DFT results

Formula & Space group & Functional & Result \\
\hline
Co$_{4}$Sc$_{3}$Zr & P4/mmm, tetragonal & r2SCAN & mean Bader charge on scandium atoms 1.44 e; mean Bader charge on zirconium atoms 1.31 e; mean Bader charge on cobalt atoms -1.41 e \\
Ta5Nb4Rh2 & C2/m & r2SCAN & elastic stiffness constant C$_{44}$ 64.8 GPa; elastic stiffness constant C$_{55}$ 74.0 GPa; elastic stiffness constant C$_{66}$ 61.7 GPa; elastic stiffness constant C$_{15}$ -2.9 GPa; elastic stiffness constant C$_{25}$ -6.8 GPa; elastic stiffness constant C$_{35}$ 1.2 GPa \\
La2Pt2O5 & P42/m & GW (G0W0 from r²SCAN) & theoretical minimum direct band gap 3.49 eV; QP renormalization factor Z$_{VBM}$ 0.75; QP weight at the CBM 0.76; theoretical E$_{g}$^SOC 3.21 eV; theoretical lowest direct energy gap with spin–orbit effects 3.35 eV \\
Fe3Se4 & I41 & r2SCAN & Néel transition temperature 453 K; mean-field transition temperature T$_{MF}$ 1350 K; Curie–Weiss θ -1440 K; spin wave (SW) bandwidth W$_{SW}$ 230 meV; maximum spin wave speed c$_{max}$ 44 km s⁻¹; lowest spin-wave speed c$_{min}$ 23 km s⁻¹ \\